monoclinic CrP₂O₆ (C2/c, #15)
functional: r2SCAN+U
hull distance: 79 meV/atom
volumetric mass density: 2.58 g cm⁻³

monoclinic La₈RhIn₂ (C2/m, #12)
functional: r²SCAN
resistivity–mean free path product along the worst axis: 35.8 ×10⁻¹⁶ Ω m²

orthorhombic CaSc₂S₄ (Cmcm, #63)
functional: r²SCAN
splitting of the top two valence bands: 0.06 eV

orthorhombic Fe₆CoPt₅ (Immm, #71)
functional: r²SCAN
resistivity–mean free path product along the worst axis: 12.2 ×10⁻¹⁶ Ω m²
current spin polarization: 63 %

tetragonal La₄Ga (P4̄2₁c, #114)
functional: r²SCAN
Drude plasma energy ħΩ_p: 1.76 eV
Fermi-surface rms average of vF: 1.97 ×10⁵ m/s
ρ·λ: 33.7 ×10⁻¹⁶ Ω m²
smallest principal plasma frequency: 1.71 eV
maximum plasma frequency: 1.86 eV
ρλ along the most favorable axis: 30.6 ×10⁻¹⁶ Ω m²

monoclinic Gd₃BiO₃ (C2/m, #12)
functional: r2SCAN shifted to the HSE06 gap
long-wavelength refractive index: 3.15
high-frequency relative permittivity: 9.95
refractive index at 589 nm: 3.58
birefringence in the long-wavelength limit: 0.821
optical anisotropy Δn (589 nm): 0.910
absorption threshold for vertical transitions at α = 1 μm⁻¹: 0.96 eV

ScFeGe (P4/nmm)
functional: r²SCAN
PDOS(EF) of scandium 3d orbitals per eV per atom of Sc: 0.82
PDOS(EF) of iron 3d orbitals per eV per atom of Fe: 0.56
PDOS(EF) of germanium 4s orbitals per eV per atom of Ge: 0.004
PDOS(EF) of germanium 4p orbitals per eV per atom of Ge: 0.11

Au4GeP10 (R3m)
functional: r²SCAN
mean imaginary dielectric constant ε₂ due to interband transitions at wavelengths of 800 to 2500 nm: 7.1

orthorhombic Ag(AsF₆)F (Imma, #74)
functional: r²SCAN
magnetic transition temperature (MFA): 353 K
Weiss temperature: -401 K
energy width of the spin-wave spectrum: 170 meV
highest magnon speed: 96 km/s
slowest magnon speed: 4.2 km/s

monoclinic Zr₂Mo₃Si₄ (P2₁/c, #14)
functional: r²SCAN
E_f: -0.72 eV atom⁻¹

Er2MgGe2 (P4/mbm)
functional: r²SCAN
G: 65.0 GPa
E-modulus: 154 GPa
Poisson's ratio: 0.19
volumetric mass density: 7.76 g cm⁻³
bulk modulus under hydrostatic loading: 82.1 GPa
universal anisotropy index A^U: 0.32

monoclinic Ca₄UN₄ (C2/m, #12)
functional: r²SCAN
U 6d orbital occupancy per atom: 2.0
centroid of the occupied U 6d PDOS (E_VBM = 0): -3.23 eV
U 5f orbital occupancy per atom: 2.7
centroid of the occupied U 5f PDOS (E_VBM = 0): -1.36 eV
N 2p orbital occupancy per atom: 4.4
centroid of the occupied N 2p PDOS (E_VBM = 0): -2.42 eV